DFT results

Calculations on C6H16In2N2Se5 (C2/c) with r2SCAN+rVV10 shifted to the HSE06 gap yield a direct-transition absorption onset at α = 1 × 10⁴ cm⁻¹ of 2.92 eV, a calculated absorption threshold measured from the band-gap energy of 0.12 eV, a direct-transition absorption onset at α = 10 × 10⁴ cm⁻¹ of 4.11 eV, a linear absorption coefficient (direct transitions, 589 nm) of 0.00 per μm and an ideal solar cell efficiency η (thickness L = 0.5 μm, direct absorption) of 4.7 %.
Calculations on HgS2O7 (P21/c) with r²SCAN yield a C46 of 5.2 GPa.
Calculations on CaMg5Zn2 (Immm) with r²SCAN yield a calculated energy band gap of 0.00 eV.
With r2SCAN+rVV10, we obtain for Cs2HgSBr6 (I4/mmm) a ΔE(VB1–VB2) of 0.55 eV.
Calculations on Mn3CrSn2(PO4)6 (P1) with r2SCAN+U yield a bandgap pressure coefficient α_P of 6.2 meV/GPa, a calculated band gap volume deformation potential of -0.85 eV, a calculated direct band gap deformation potential ∂E_g,dir/∂ln V of -0.71 eV, a d(log moment)/d(log volume) of 0.09 and a bulk modulus (K) of 137 GPa.
Calculations on BaSrAgBi (F-43m) with r2SCAN+rVV10 yield a Pugh's ratio B/G of 1.69, a P-wave velocity V_P of 3.01 km/s, a transverse sound velocity of 1.73 km/s, a v_m of 1.92 km/s, a characteristic Debye temperature Θ of 176 K and a lower limit of lattice thermal conductivity of 0.34 W m-1 K-1.
Calculations on Ti3PdO (Cmcm) with r²SCAN yield a free-carrier plasma frequency of 2.88 eV, a Fermi-surface rms average of v_F of 2.48 ×10⁵ m/s, a ρλ of 15.6 ×10⁻¹⁶ Ω m², a lowest plasma frequency ω_p of 2.18 eV, a maximum plasma energy ħω_p of 3.42 eV and an electrical resistivity times electron mean free path (ρ·λ) for transport along the best axis of 11.8 ×10⁻¹⁶ Ω m².
Calculations on BaLaFeNbO6 (I-4) with HSE06 yield a calculated energy band gap of 2.48 eV.
Calculations on CeEuAgSi3 (Fmmm) with r²SCAN yield an average Bader volume per Ce atom of 22.0 Å3, an average Bader volume per Eu atom of 20.1 Å3, an average Bader volume per Ag atom of 23.4 Å3 and an average Bader volume per Si atom of 22.1 Å3.
With r²SCAN, we obtain for PbAl3(BO3)4 (R32) a formation energy per atom of -2.68 eV/atom.
Calculations on Cr5FeRh6 (Immm) with r²SCAN yield an average Bader volume per Cr atom of 10.3 Å3, an average Bader volume per Fe atom of 10.7 Å3 and an average Bader volume per Rh atom of 16.5 Å3.
With r2SCAN+rVV10, we obtain for InSn4Se5 (Immm) a principal EFG component V_zz at the In site of -0.20 ×10²¹ V/m², an EFG asymmetry parameter η at the In site of 0.65, an In quadrupolar coupling constant C_Q (absolute value) of 3.77 MHz and a highest ν_NQR(In) of 0.606 MHz.
With r2SCAN+rVV10, we obtain for AgHg2PaBr6 (P-3m1) a ΔE(VB1–VB2) of 0.00 eV.
Calculations on CuAsTe (C2/m) with r²SCAN yield a formation energy per atom of 0.04 eV/atom.
Calculations on La2ZrNi9 (R-3m) with r²SCAN yield an Im ε_inter at ħω = 0.5 eV of 73, an Im ε_inter at ħω = 0.75 eV of 62, an Im ε_inter at ħω = 1 eV of 63, an Im ε_inter at ħω = 1.25 eV of 42, an Im ε_inter at ħω = 1.5 eV of 33 and an Im ε_inter at ħω = 2 eV of 25.
With r²SCAN, we obtain for Pd2TiIn (P63/mmc) a minimum palladium–titanium bond distance d_min of 2.63 angstrom and a minimum palladium–indium bond distance d_min of 2.77 angstrom.
With r²SCAN, we obtain for Hf2CuSi4 (Cmcm) a hafnium 5d occupation number per atom of 3.4, a hafnium 5d band centre (filled states only, Fermi level at zero) of -2.94 eV, a copper 3d occupation number per atom of 9.7, a copper 3d band centre (filled states only, Fermi level at zero) of -3.73 eV, a silicon 3p occupation number per atom of 2.8 and a silicon 3p band centre (filled states only, Fermi level at zero) of -3.79 eV.
With r2SCAN+rVV10, we obtain for Fr2GeOS2 (C2/m) a calculated min. direct gap of 3.02 eV, a bandgap calculated with spin–orbit coupling (SOC) of 3.00 eV and a calculated minimum direct band gap with spin-orbit coupling of 3.00 eV.
With r2SCAN+rVV10 shifted to the HSE06 gap, we obtain for Ba3Sr3Sb4As2 (P-62m) an index of refraction at 589 nm for light polarized perpendicular to the c-axis of 2.93 and a n (E ∥ c, λ = 589 nm) of 3.60.
Calculations on Ca4GeN4 (P21/c) with r²SCAN yield a principal EFG component V_zz at the Ge site of 3.67 ×10²¹ V/m², an EFG asymmetry parameter η at the Ge site of 0.80, a Ge quadrupolar coupling constant C_Q (absolute value) of 17.4 MHz and a highest ν_NQR(Ge) of 2.74 MHz.
Calculations on Sr2Pt7In12 (P-6) with r²SCAN yield an average QTAIM charge of Sr of 1.44 e, an average QTAIM charge of Pt of -1.36 e and an average QTAIM charge of In of 0.55 e.
With r²SCAN, we obtain for Y6CP2Te3 (C2/m) a density of states at the Fermi energy including spin-orbit interaction of 0.33 per eV per atom.
Calculations on HfPd5 (C2/m) with r²SCAN yield a reflectivity (450 nm) of 57 %, a reflectivity (550 nm) of 54 %, a reflectivity (633 nm) of 55 % and a reflectivity (650 nm) of 55 %.
With r2SCAN+U, we obtain for ScIn2CrO6 (R3) a Pugh's ratio B/G of 2.23, a P-wave velocity V_P of 7.07 km/s, a transverse sound velocity of 3.75 km/s, a v_m of 4.19 km/s, a characteristic Debye temperature Θ of 550 K and a lower limit of lattice thermal conductivity of 1.6 W m-1 K-1.